| compound | space group | case | functional | remark | result |
|---|---|---|---|---|---|
| SnSSe | P63mc | sheet, 2 layers | PBE0@PBE | doubtful | ionization energy 7.25 eV |
| YRuCu intermetallic | #12 | substitutional titanium impurity at the yttrium site, 1 out of 12 | PET-OMat-S (machine-learned potential) | - | substitution energy 0.73 eV |
| ScFe2Al4 | I4/mmm | - | PBEsol+DMFT | - | largest lasting moment of a d shell in the paramagnet 1.229 μB; largest instantaneous moment of a d shell 2.047 μB |
| V$_{5}$Co intermetallic | #65 | (010) facet, 6.1 Å thick | HSE06 | doubtful: it includes the strain energy of another functional's geometry | surface energy 3.32 J/m² |
| Hf$_{2}$CuGe$_{2}$ (hafnium copper germanide) | #12 | - | GGA-PBEsol | - | volume 16.4 Å³ per atom |
| Au4SnSiSb2 | Imma | - | HSE06 | - | formation energy 0.08 eV per atom |
| ScZr$_{2}$Co intermetallic | #62 | (100) facet, 9.2 Å thick | PET-OMAD-S (machine-learned potential) | - | surface energy 1.83 J/m² |
| Pd5Sn | R32 | (10-10) surface, 6.9 Å film | r²SCAN | - | mean distance to the nearest neighbour 2.699 Å; distance between the film's outermost nuclei 5.553 Å; shortest distance between two atoms 2.638 Å |
| Mg4IrRh3 | R-3m | (10-10) surface, 3.8 Å film | GGA-PBEsol | - | work function 3.18 eV |
| Rb$_{2}$TeO$_{2}$F$_{4}$ | #12 | - | GGA-PBEsol | - | formation energy -2.08 eV per atom |
| Ca$_{3}$Ni$_{4}$Si$_{4}$ (calcium nickel silicide) | #217 | neutral calcium vacancy, 33 atoms per supercell | r²SCAN+rVV10 | - | density of states within about 0.4 eV of the Fermi level 0.498 states/eV per atom |
| MnVP2O8F2 | P-1 | neutral Mn-on-P antisite, 28-atom cell, from the pure elements | N12 | doubtful: it includes the strain energy of another functional's geometry | formation energy 3.87 eV |
| LaNi$_{3}$GaB (lanthanum nickel gallium boride) | #162 | neutral boron-on-nickel antisite, 36 atoms per supercell | r²SCAN | - | density of states within about 0.4 eV of the Fermi level 0.597 states/eV per atom |
| alumina (Al$_{2}$O$_{3}$) | #60 | substitutional vanadium impurity at the aluminum site, 1 out of 16 | GGA-PBEsol | - | net spin moment of the cell 2 μB |
| FeB4 | Pnnm | P substituting for B (6-fold site), 12.5% P | LDA | - | density of states within about 0.4 eV of the Fermi level 0.398 states/eV per atom; spin polarisation near the Fermi level -0.28 %; net spin moment of the cell 0.407 μB; largest spin moment on one atom 0.463 μB |
| AgCu6 | Immm | (110) surface, 4.2 Å film | r²SCAN | - | work function 4.69 eV |